We ran ωB97M-V/SMD//B3LYP-D4 on HF attack on the germanium model cluster Ge(GeH3)2F-GeH3 with Ge–Ge bond rupture in aqueous solution (3 more waters included explicitly, 1 mol dm⁻³ etchant, proceeds directly with no adduct) (remark: this method missed its lab check; ωB97M-V's barriers for Ge and SiGe are far above those from measured etch rates) and found that its ΔG‡ at 25 °C (maximum rise in G from the reactants or any prior minimum) is 145.7 kJ/mol, its log10 of the Eyring rate constant per bond (s⁻¹) at 25 °C and 1 M etchant is -12.7 and its base-10 logarithm of the second-order rate constant per bond in L/(mol·s) from the Eyring equation at 25 °C and infinite dilution is -12.7.

When one Ne atom in organosilicate glass (SiCOH) with CH3/Si = 2/3 (Si27C18O45H54 model) (at rest in the lowest-energy site of one cell, centered 2.87 Å from the nearest atom of the pristine glass, shortest contact Ne–H 2.90 Å) is calculated with r2SCAN+rVV10 (remark: the glass is a bond-switching model), the highest harmonic frequency of the guest (host atoms fixed) is 50 cm⁻¹, the 2nd highest harmonic frequency of the guest (host atoms fixed) is 40 cm⁻¹ and the 3rd highest harmonic frequency from the guest-only partial Hessian is 30 cm⁻¹.

We ran rev-vdW-DF2 on CHCHCHCHCHC/Co(0001) (remark: this method missed its lab check) and found that its reaction energy of formation from gaseous CH4 and gaseous H2 is 5.79 eV.

When a La(Hf)-H(i) pair in baddeleyite-type HfO2 (charge -1, spin 1/2, about C1 symmetry, nucleus: Hf with 7 O at 2.03 to 2.26 Å and 1 H at 2.37 Å, with the most spin) is calculated with PBEsol on HSE06 geometries (remark: hardly checked against measurements for such a metal; this charge is never the stable one; the orbital term is left out, and may be large; the isotropic part lacks core polarization), the isotropic hyperfine coupling constant of ¹⁷⁷Hf is 1.21 MHz and the dipolar ¹⁷⁷Hf hyperfine coupling constant T (A∥ = a_iso + 2T) is 6.57 MHz.

We ran DFT-HSE06 on a Fe(Ga) center in β-Ga2O3 [C2/m] (charge +1, spin 2, on the Ga site with 6 O at a mean 2.00 Å, about C1 symmetry, nucleus: O with 3 Ga at 1.86 to 2.04 Å and 1 Fe at 2.16 Å, 2.16 Å from the atom with the most spin) (remark: the ground state is unsure) and found that its ¹⁷O principal hyperfine coupling constant (smallest in magnitude) is -8.18 MHz, its ¹⁷O principal hyperfine coupling constant (middle by magnitude) is -8.28 MHz, its ¹⁷O A-tensor eigenvalue of largest magnitude is -20.4 MHz and its A_iso^core(¹⁷O) is 2.92 MHz.

When hcp-Ru STGB (11-21)[1-100] with Co solute (areal solute density 1/0.84 nm⁻²) is calculated with RPBE (remark: the same calculation in r2SCAN missed its lab check), the minimum segregation energy over all sites, relative to a substitutional site in bulk Ru (negative if bound) is -0.24 eV.

When an O atom (bonded to 2 In and 2 Zn; 2.80 Å from the defect) (the higher in shift of 2 such) at an O vacancy (charge +2; the missing O was bonded to 1 Ga and 3 Zn; nearest metals Ga at 1.8 Å, Zn at 2.0 Å, Zn at 2.2 Å, Zn at 2.7 Å and In at 3.6 Å) in amorphous In-Ga-Zn oxide (In:Ga:Zn = 2:1:2) is calculated with DFT-r2SCAN (remark: not checked against measurements; a learned potential made the glass; without the cell's charged background, about 0.2 eV higher per unit of positive charge; with the core hole its sign may differ), the initial-state O 1s binding energy relative to the average for oxygen in the defect-free film is 0.34 eV and the O 1s BE shift (initial state only, same atom, defective minus pristine) is 0.41 eV.

We ran DFT-r2SCAN on an O atom (bonded to 4 Zn; 2.91 Å from the defect) at interstitial H (charge -1; as H on metal; nearest metals Zn at 1.6 Å, In at 2.0 Å, Zn at 3.0 Å, Ga at 3.1 Å and Zn at 3.2 Å) in amorphous multicomponent oxide with In, Ga and Zn cations in a mole ratio of 5:1:6 (remark: such values missed their lab check; a learned potential made the glass; usually not the lowest form at this charge) and found that its nuclear quadrupole coupling constant C_Q of ¹⁷O is -2.09 MHz and its EFG asymmetry parameter η is 0.53.

When the gas-phase dissociative ionization e⁻ + SnH2(NMe2)2 → SnH2(NMe2) + NMe2⁺ + 2 e⁻ is calculated with r2SCAN-D4//ωB97X-D3(BJ) (remark: not checked against measurements; a ground state's spin is unsure; the ion is taken intact, though it has a lower isomer), the thermochemical threshold at 0 K is 10.70 eV.

When gaseous TiF3(SMe2) (name: (dimethyl sulfide)trifluorotitanium) is calculated with ωB97M-V//ωB97X-D3(BJ) (remark: not checked against measurements; spin-contaminated), the AEA (anion consists of loosely bound fragments) is 0.54 eV.

We ran scalar-relativistic ωB97M-V on an isolated pair of neutral N and Te atoms (lowest electronic state found, head-on collision, by centre-of-mass energy) (remark: not checked against measurements) and found that its r_min(E = 1000 eV) is 0.4556 Å and its r_min(E = 3000 eV) is 0.2907 Å.

When the gas-phase dissociation PhCHO → Ph + HCO (parent molecule: benzaldehyde) is calculated with ωB97M-V//ωB97X-D3(BJ) (remark: not checked against measurements), the bond strength (BDE, 0 K) is 4.22 eV.

We ran B2GP-PLYP-D3(BJ)//ωB97X-D3(BJ) on gaseous Hf(SiH3)(OMe)3 (name: trimethoxo(silyl)hafnium) (remark: not checked against measurements) and found that its vertical ionization potential is 8.51 eV and its adiabatic ionization energy is 7.76 eV.

We ran r2SCAN+rVV10 on La- and Nb-codoped o-ZrO2 (Pca2₁), La at 12.5% and Nb at 12.5% of the cation sublattice (relaxed lattice parameters and positions (zero stress), one Zr24La4Nb4O64 SQS, no configurational averaging) (remark: not checked against measurements; the polar phase is strongly distorted) and found that its calculated band gap (counting any defect levels) is 3.65 eV.

When Zn-precovered Mo(110) (14.3 Zn per nm²) with adsorbed Zn(C2H5)2 (supercell area of 1.12 nm²) is calculated with r2SCAN+rVV10//rev-vdW-DF2 (remark: the same calculation in rev-vdW-DF2 missed its lab check on clean surfaces), the chemisorption or physisorption energy (negative if bound) is -0.97 eV.

When the surface reaction SiBr3I(ads) → SiBr2I(ads) + Br(ads) on C49-TiSi2(021) with Si termination (lattice parameters a < c < b) is calculated with harmonic transition-state theory on RPBE//rev-vdW-DF2 (remark: the surface itself rearranges; a bond is so stretched that an adsorbate may be little more than its pieces), the log₁₀(k_−1/s⁻¹), reverse step, per site with θ = 1 for each reacting adsorbate, T = 300 °C is 4.8.